Computed values

| Crystal | Symmetry | System | Functional | Remark | Result |
|---|---|---|---|---|---|
| periclase (magnesium monoxide) | - | substitutional nitrogen on the oxygen site, charge +4, Cs symmetry, local vibrational mode: the 2nd highest of 4, an asymmetric O-N-O stretch | r²SCAN | - | share of the mode's kinetic energy (on the defect's N) 0.50; share of the mode's kinetic energy (on an O 1.39 Å from the defect's N, the higher in share of 2 such) 0.18; share of the mode's kinetic energy (on an O 1.39 Å from the defect's N, the lower in share of 2 such) 0.18; angle of the motion from a ⟨110⟩ direction (for the defect's N) 0 degrees |
| zinc-blende CdTe | F-43m | Re on Cd's site, net spin 4 μB at charge +1 and 5 μB at charge 0, in a metastable form at charge +1 | r²SCAN | this method missed its lab check | transition level above valence band (+1/0) 0.53 eV; transition level below conduction band (+1/0) 0.64 eV |
| sapphire (aluminum(III) oxide) | - | substitutional lead on the aluminum site, charge 0, spin 1/2, about C3 symmetry, nucleus: Al with 6 O at 1.88 to 1.96 Å, 2.96 Å from the atom with the most spin | DD-PBE0 on HSE06 geometries | the isotropic part lacks core polarization | isotropic ²⁷Al hyperfine coupling a -2.71 MHz; axial ²⁷Al hyperfine coupling b (A∥ = a + 2b) 0.38 MHz |
| amorphous In-Ga-Zn-O (In:Ga:Zn = 2:1:3) | - | O atom (bonded to 4 In at 2.11 to 2.22 Å), defect-free, quenched sample 7 | r²SCAN | such values missed their lab check; a learned potential made the glass | quadrupole coupling C_Q of ¹⁷O 2.20 MHz; field-gradient asymmetry η 0.72 |
| Zn4SeS3 | P-43m | Ce on Zn's site, an ordered alloy | r2SCAN with HSE06 band edges | such peaks were too low in GaN; not checked against measurements | emission peak if radiative (hole capture at charge 0) 2.42 eV |
| 4H-carborundum | - | substitutional nitrogen on the carbon site complexed with substitutional magnesium on the silicon site, 4H polytype, charge -1, on the Si site with 4 C at 1.88 to 1.89 Å and the C site with 4 Si at 1.88 to 1.90 Å | r²SCAN | - | Bader charge of Si (mean over 3 atoms 2.3 Å from the defect's centre) 2.79 e; Bader charge of C (mean over 3 atoms 2.6 Å from the defect's centre) -2.76 e; Bader charge of C (mean over 2 atoms 3.2 Å from the defect's centre) -2.73 e; Bader charge of Si (mean over 3 atoms 3.3 Å from the defect's centre) 2.74 e; Bader charge of C (mean over 2 atoms 3.6 Å from the defect's centre) -2.74 e; Bader charge of C (mean over 2 atoms 3.8 Å from the defect's centre) -2.74 e |
| amorphous indium-zinc oxide (1:2 In:Zn) | - | O atom (of a hydroxyl; neighbours Zn at 1.96 Å (which has 5 O), Zn at 2.02 Å (4 O), Zn at 2.03 Å (4 O); H at 0.968 Å; 0.97 Å from the defect) at interstitial H (charge +1; as a hydroxyl; nearest metals Zn at 2.5 Å, Zn at 2.6 Å, Zn at 2.6 Å, Zn at 2.7 Å and Zn at 2.9 Å) | HSE06 on r2SCAN geometries | such values missed their lab check; a learned potential made the glass | quadrupole coupling C_Q of ¹⁷O -7.22 MHz; field-gradient asymmetry η 0.21 |
| β-Si3N4(0001) with 6.0 NH2/nm² and 6.0 NH/nm² | - | band of the wag of NH2 bonded to Hf and Si (the 3rd highest in wavenumber of 4 such; one mode per cell) at the reacting site after the step N-H* + HfI4 → N-HfI3* + HI, 1.5 nm² cell | PBEsol | not checked against measurements; the product may have lower forms; rough, from few k-points | infrared intensity (per cell, summed over both in-plane directions) 300 km/mol |
| an O vacancy with added NH near the interface of Al2O3 on Al0.25Ga0.75N(0001) | - | 0.8 Å into the amorphous Al2O3 from interface 1, the Ga face, (0001), of Al0.25Ga0.75N against Al2O3 | HSE06 | one site in one model; the glass itself may hold the carrier; this method missed its lab check | transition level above valence band of Al0.25Ga0.75N (+2/0) 0.62 eV |
| the reaction SiH2I2* → SiHI2* + H* on Ni-terminated δ-Ni2Si(100) (axes b < a < c) precovered with 22.9 Ni per nm² | - | 1.05 nm² cell | harmonic transition-state theory on optB88-vdW//rev-vdW-DF2 | the same calculation in rev-vdW-DF2 missed its lab check on clean surfaces' barriers; an adsorbed state may be short-lived; the saddle is mainly another motion than the bond's breaking; further bonds break past the saddle | log10 of the backward rate constant in s⁻¹ (300 °C, per site at unit coverages) -1.7 |
| second intermediate in the aqueous cleavage of the Si-H bond of SiF3-H by OH⁻ with N(CH3)4⁺ | - | 3 further explicit waters, etchant at 1 mol/L, its parts already together, associative path; at this point: adduct | ωB97M-V/SMD//B3LYP-D4 | - | Si-H Wiberg bond order (bond to the leaving group) 0.77; intrinsic atomic orbital charge on the central Si 1.72 e; intrinsic atomic orbital charge on the leaving H -0.33 e |
| ferroelectric o-phase (Pca21) ZrO2 (001) layer between two grounded Ti-terminated TiN (111) contacts | - | 8 cation planes thick, rock-salt TiN strained to fit the film, abrupt single-domain model, polarization counted from cubic fluorite, with 1/2 N added for each outermost cation at its top interface, polarized away from the top interface, planes counted from the interface that the polarization points away from | r2SCAN+rVV10 | not checked against measurements | density of states at the Fermi level in cation plane 7 0.096 per eV per cation; density of states at the Fermi level in cation plane 8 0.34 per eV per cation |
| amorphous indium-gallium oxide (3:1 In:Ga) | - | In atom (bonded to 6 O; 3.06 Å from the defect) at interstitial H (charge +1; as a hydroxyl; nearest metals Ga at 2.5 Å, In at 2.6 Å, In at 2.9 Å, In at 3.0 Å and In at 3.1 Å) | HSE06 on r2SCAN geometries | such values missed their lab check, which had only other elements; a learned potential made the glass | quadrupole coupling C_Q of ¹¹⁵In 114 MHz |
| the reaction Al(C2H5)2(Cp)* → Al(C2H5)(Cp)* + C2H5* on Al/Ru-terminated RuAl(110) | - | - | rev-vdW-DF2 | this method puts whole depositions too far uphill; an adsorbate's ring lies on the surface, and has nearly left its metal | reaction energy (each species adsorbed separately) -0.27 eV |
| elementary step CH3OH* → CH2OH* + H* on CH2CHCH2-covered Ru(0001) with 2.9 preadsorbed CH2CHCH2 per nm² | - | 1.02 nm² cell | harmonic transition-state theory on r2SCAN+rVV10//rev-vdW-DF2 | the same calculation in rev-vdW-DF2 missed its lab check on clean surfaces' barriers | log10 of the forward rate constant in s⁻¹ (200 °C) 4.6; log10 of the forward rate constant in s⁻¹ (300 °C) 5.7; log10 of the forward rate constant in s⁻¹ (400 °C) 6.4; log10 of the backward rate constant in s⁻¹ (300 °C, per site at unit coverages) 2.7 |
| amorphous InGaZnO4 of low density (5.24 g/cm³) | - | O atom (of a hydroxyl; neighbours Zn at 2.00 Å (which has 4 O), Zn at 2.06 Å (4 O), Zn at 2.11 Å (4 O); H at 0.987 Å; 0.99 Å from the defect) at interstitial H (charge +1; as a hydroxyl; nearest metals Zn at 2.4 Å, Zn at 2.4 Å, Zn at 2.7 Å, In at 2.8 Å and Ga at 2.9 Å), 1 eV broadening, energy scale calibrated to ZnO's measured peak | LAK with a full core hole on r2SCAN geometries | such values missed their lab check; a learned potential made the glass; includes a lasting rearrangement of the glass | onset of the O K-edge absorption (where the cross-section reaches 0.25 Mb) 533.48 eV; centroid of the O K-edge absorption (over 528 to 548 eV) 539.41 eV; peak energy of the O K-edge absorption (1st of 3 peaks) 536.7 eV; peak energy of the O K-edge absorption (2nd of 3 peaks) 538.4 eV; peak energy of the O K-edge absorption (3rd of 3 peaks) 539.7 eV |
| a shorted capacitor of wurtzite Al0.67Sc0.33N (0001) between Mo(110) electrodes | - | 8 cation planes thick, ordered alloy with zigzag chains of the rarer cation, bcc Mo strained to fit the film, abrupt single-domain model, with 1/3 N removed for each outermost cation at its top interface, polarized toward the top interface, planes counted from the interface that the polarization points away from | r2SCAN+rVV10 | not checked against measurements | out-of-plane polar cation-anion offset in cation plane 7 0.51 Å |
| pristine (10-10) surface of wurtzite ZnO | - | ordered monolayer of the amine C12H27N (R-NH2 → RNH2*, R = dodecyl), 2.98 molecules per nm², 1 per cell | BEEF-vdW on rev-vdW-DF2 geometries | this kind of calculation missed its lab check; such changes were mostly too negative | change in work function on coating (the step in the vacuum level, with no band bending) -2.02 eV |
| copper dialuminide | I4/mcm | bismuth diffusion via vacancies, on Al's site, paired with a vacancy of Al, rich limits set by the pure elements or spontaneous vacancies, ignoring other compounds | optB86b-vdW on r2SCAN geometries | the same calculation in r2SCAN missed its lab check; an upper bound; diffusion in real samples may be far faster | activation energy of diffusion with equilibrium vacancies (Cu-rich) 1.54 eV; activation energy of diffusion with equilibrium vacancies (Al-rich) 1.78 eV |
| monoclinic hafnium(IV) oxide | - | substitutional lead on the hafnium site, charge -1, spin 1/2, about C1 symmetry, nucleus: Hf with 7 O at 1.99 to 2.25 Å, 3.93 Å from the atom with the most spin | r2SCAN on HSE06 geometries | this charge is never the stable one | net spin on the atom (in its Voronoi cell) 0.008 electrons |
| adsorbate-free Al (111) facet | - | Cl atom (in AlCl2; bonded to Al, and to Al of the surface) of the adsorbed product of the step AlCl3 → AlCl2* + Cl*, coverage 0.91 per nm² | r2SCAN ΔSCF on r2SCAN+rVV10 geometries | its lab check passed, but had no case like this; the product may have lower forms | core-level Cl 2p3/2 binding energy (from the Fermi level, calibrated to one measured line) 199.14 eV |
| amorphous In-Ga-Zn-O (In:Ga:Zn = 10:1:1) | - | O atom (bonded to 4 In at 2.07 to 2.33 Å), defect-free, quenched sample 6 | r²SCAN | such values missed their lab check; a learned potential made the glass | quadrupole coupling C_Q of ¹⁷O 1.63 MHz; field-gradient asymmetry η 0.56 |
| HfC | Fm-3m | Pd on C's site, rich limits set by the pure elements or spontaneous vacancies, ignoring other compounds | optB86b-vdW on r2SCAN geometries | not checked against measurements | solution energy (Hf-rich, Pd from bulk Pd) 2.61 eV; solution energy (C-rich, Pd from bulk Pd) 4.02 eV |
| Ir(111) surface with a (2×2) overlayer of O in fcc hollows at 0.25 ML coverage | - | band of the C-C stretch of CH bonded to two C and Ru (the lower in wavenumber of 2 such; 2 modes per cell) at the reacting site after the step RuCp2 → C10H9Ru* + H* (RuCp2 dissociates at a C-H bond of a ring), 1.0 nm² cell | PBEsol | such values missed their lab check in r2SCAN+rVV10; the product may have lower forms | harmonic wavenumber (intensity-weighted mean) 1120 cm-1 |
| isolated slab with 6 metal-atom layers built from bulk ferroelectric Pca21 Hf0.5Zr0.5O2 in the (001) orientation | - | polar axis c, Hf and Zr in alternate planes, 1×2 cell, with 2 × (OH⁻ added on the positive face and H⁺ added on the negative face), doped with 2 Lu for Hf and 1 O vacancy per 53 Å² cell, dopants in the middle layers | r2SCAN on r2SCAN+rVV10 geometries | not checked against measurements; includes a rearrangement of a face | solution energy (taking up bixbyite Lu2O3 and giving off monoclinic HfO2) -0.060 eV per Lu |
| otherwise Cl-covered Ge(001)-2×1 | - | reaction H2O(g) → OH* + H* (dissociative adsorption) at the two atoms of one dimer (bare Ge and bare Ge), 2.56 nm² cell | rev-vdW-DF2//r2SCAN+rVV10 | not checked against measurements | adsorption energy before reaction (negative if bound) -1.08 eV; reaction energy (from the separated reactants to the product) -0.98 eV |
| a-HfO2/a-In3GaZn2O8 stack | - | O atom (bonded to 1 In at 2.02 Å and 2 Hf at 2.11 to 2.12 Å; 2.4 Å from the defect's centre; 0.3 Å into the amorphous In3GaZn2O8 from the interface) at an O vacancy (charge 0; 0.7 Å into the amorphous In3GaZn2O8 from the interface) in a stack | HSE06 ΔSCF | atoms' shifts narrowly missed their lab check; one small model of the interface | core-level O 1s binding-energy shift (relative to the mean line inside the amorphous In3GaZn2O8 without the defect) -0.39 eV |
| hydrolysis of the Hf–O bond in the HfO2 cluster model Hf(OH)3-OHf(OH)3 by H2O in aqueous solution | - | 6 further explicit waters, in pure water, hydrolysis | ωB97M-V/C-PCM//B3LYP-D4 | this method missed its lab check; includes the metal's uptake of water; the metal may hold too few waters; forms with a further bridge, which can be much lower, were left out | Gibbs energy of the reactant complex relative to the separated reactants (25 °C) -168.3 kJ/mol; Gibbs energy of the transition state relative to the separated reactants (Hf-O breaks, 25 °C) -126.5 kJ/mol; Gibbs energy of the product complex relative to the separated reactants (25 °C) -153.8 kJ/mol |
| amorphous gallium-zinc oxide (2:1 Ga:Zn) | - | Zn atom (neighbours O at 1.89, 1.91 and 1.92 Å; nearest metal Zn at 3.05 Å; 2.2 Å from the defect) at an O vacancy (charge +2; the missing O was bonded to 2 Ga and 1 Zn; nearest metals Zn at 2.2 Å, Ga at 2.7 Å, Ga at 3.3 Å, Ga at 3.5 Å and Zn at 3.5 Å) | r²SCAN | not checked against measurements; a learned potential made the glass; without the cell's charged background, about 0.2 eV higher per unit of positive charge; with the core hole its sign may differ | initial-state Zn 1s binding-energy shift (relative to its element's mean in the defect-free film) 0.16 eV; initial-state Zn 1s binding-energy shift (relative to the same atom without the defect) 0.79 eV |
| Mo(N(CH3)2)4 adsorbed on Al-precovered Mo(321) (5.4 Al/nm²) | - | 1.67 nm² cell | optB88-vdW//rev-vdW-DF2 | the same calculation in rev-vdW-DF2 missed its lab check on clean surfaces | adsorption energy (negative if bound) -2.75 eV |
| ferroelectric o-phase (Pca21) Hf0.5Zr0.5O2 (001) layer between two grounded O-terminated RuO2 (100) contacts | - | 8 cation planes thick, ordered alloy, rutile RuO2 strained to fit the film, abrupt single-domain model, polarization counted from cubic fluorite, with 1/2 O added and 1/2 H added for each outermost cation at its top interface, at the bottom electrode | TASK on r2SCAN+rVV10 geometries | the same calculation in r2SCAN+rVV10 missed its lab check; sensitive to spin; includes any change in the interface's bonding | change in the electron barrier on polarization switching (pointing away from the electrode minus toward it) 1.69 eV |
| Sc-doped Pbcn HfO2 (6.25 cat.% Sc) with compensating O vacancies on 1.56% of O sites | - | clamped to the polar phase's (001) plane at 0% biaxial strain, in its own lowest orientation, one quasi-random Hf30Sc2O63 cell | HSE06 on r2SCAN+rVV10 geometries | not checked against measurements | highest filled level relative to the polar Pca21 film's (aligned at the anions) -0.33 eV; lowest empty level relative to the polar Pca21 film's (aligned at the anions) 0.02 eV |